{"compound": "MoFe4", "space_group": "I4/mmm", "system": "(101) surface, 8.4 Å film", "method": "WC", "electron work function [eV]": 3.83}
{"compound": "NbPd14Au", "space_group": "P4/mmm", "system": "neutral Pd vacancy (site 1 of 5), 32-atom cell, from the pure elements", "method": "SevenNet-l3i5 (machine-learned potential)", "formation energy [eV]": 0.96}
{"compound": "MgAuZn2", "space_group": "I-4m2", "system": "(100) surface, 6.1 Å film", "method": "HSEsol+SOC", "remark": "doubtful", "electron work function [eV]": 4.10}
{"compound": "Ga2TeS", "system": "Sn_Ga (next to 1 Ga and 3 Te) in a sheet, 1-in-18 replacement", "method": "WC", "remark": "doubtful: it includes the strain energy of another functional's geometry", "energy of substitution [eV]": 1.29}
{"compound": "B3P2As", "space_group": "P3m1", "system": "(11-20) surface, 9.8 Å film", "method": "PBEsol", "ionization potential [eV]": 5.40}
{"compound": "ScHf2ZrN4", "space_group": "P2/m, monoclinic", "system": "O_N (next to 3 Hf, 1 Sc and 2 Zr), 1-in-16 replacement", "method": "MACE-MPA-0 (machine-learned potential)", "energy of substitution [eV]": -1.50}
{"compound": "TeAsI", "space_group": "P21/m, monoclinic", "system": "2D sheet, 2L", "method": "MACE-MPA-0+D3(BJ) (machine-learned potential)", "energy of cleavage [J m⁻²]": 0.36}
{"compound": "KTaO3", "space_group": "Amm2", "method": "PBEsol", "electron band mass [m₀]": 0.38, "experiment": "KTaO3 (phase not stated): electron mass 0.8 m_e (n-type, slightly oxygen-deficient, from transport, transport measurements)"}